a regular Si-N bond near the interface of nitrided SiO2 on Si(001), 1.5 Å into the amorphous SiO2 from interface 1, total charge 0, reaction: Si-N + HCl → Si-Cl + H-N | r2SCAN+rVV10 (remark: one path at one site in one model; may include a change elsewhere in the stack; not checked against measurements) | activation energy of the forward reaction 2.81 eV | reverse reaction barrier 2.28 eV | reaction energy, ΔE 0.52 eV